- gas-phase reaction e + AlH → Al⁺ + H + 2e: CCSD(T)//ωB97X-D3(BJ) (remark: not checked against measurements) thermochemical threshold at 0 K 9.02 eV
- gas-phase ionizing electron–V(SiH3)Cl3 collision yielding Cl + V(SiH3)Cl2⁺ + 2e with the ion in a rearranged structure: PBE0-D3(BJ)//ωB97X-D3(BJ) (remark: not checked against measurements) thermochemical threshold at 0 K 10.73 eV
- gas-phase dissociative ionization e⁻ + toluene → CH2Ph⁺ + H + 2 e⁻: r2SCAN-D4//ωB97X-D3(BJ) thermochemical threshold at 0 K 10.93 eV
- gas-phase dissociative ionization e⁻ + InH3(SMe2) → InH2(SMe2)⁺ + H + 2 e⁻: PBE0-D3(BJ)//ωB97X-D3(BJ) (remark: not checked against measurements) thermochemical threshold at 0 K 8.55 eV